DFT results

1. amorphous indium gallium oxide with an atomic In:Ga ratio of 1:1, O atom (bonded to 3 In and 1 Ga; 3.15 Å from the defect) at an O vacancy with one H 3.4 Å away (charge -1; as H on metal; the missing O was bonded to 3 In and 1 Ga; the metals nearest to the vacant site are In at 1.5 Å, In at 2.0 Å, Ga at 2.2 Å, In at 3.3 Å and Ga at 3.6 Å): LAK on r2SCAN geometries (remark: such values missed their lab check; a learned potential made the glass; metals trap two of the electrons, and in HSE06 such forms are almost never as stable as charge +1) quadrupole coupling C_Q of ¹⁷O 2.25 MHz
2. cubic diamond (carbon), carbon interstitial, charge -1, D2 but nearly D2d symmetry, local vibrational mode: the 2nd highest of 2: PBEsol at r2SCAN's lattice harmonic wavenumber 1569 cm-1